SrCaAgSb [F-43m]
functional: HSE06
computed least direct gap: 0.24 eV
computed band gap with spin-orbit coupling: 0.16 eV
computed least direct gap with spin-orbit coupling: 0.19 eV

Cs2Ac2HfS6 [C2/m]
functional: r2SCAN+rVV10
computed least direct gap: 2.73 eV
computed band gap with spin-orbit coupling: 2.68 eV

Na2Li2PaS4 [C2/m]
functional: HSE06
computed least direct gap: 2.24 eV

Rb2UOCl5 [I4mm]
functional: r2SCAN+U
computed least direct gap: 2.24 eV
computed band gap with spin-orbit coupling: 1.89 eV

NaNdCu2F8 [I422]
functional: HSE06
remark: 4f levels left out
computed least direct gap: 5.65 eV

CaIrSiO6 [P-31c]
functional: HSE06
computed least direct gap: 1.79 eV

Cs2PmUSe4 [P2/m]
functional: HSE06
remark: 4f levels left out
computed least direct gap: 0.75 eV

LiBaNb2O6F [I-4m2]
functional: HSE06
computed least direct gap: 4.13 eV
computed band gap with spin-orbit coupling: 3.33 eV

SrLaAuTeSe2 [Cmcm]
functional: HSE06
computed least direct gap: 1.74 eV
computed band gap with spin-orbit coupling: 1.66 eV
computed least direct gap with spin-orbit coupling: 1.66 eV

RbK(BH4)2 [R-3m]
functional: r2SCAN
computed least direct gap: 6.76 eV

LiTl2VCl6 [C2/m]
functional: HSE06
computed least direct gap: 2.97 eV
computed band gap with spin-orbit coupling: 2.83 eV

ordered Rb0.8K0.2F [I4/m]
functional: HSE06
computed least direct gap: 7.75 eV
computed band gap with spin-orbit coupling: 7.70 eV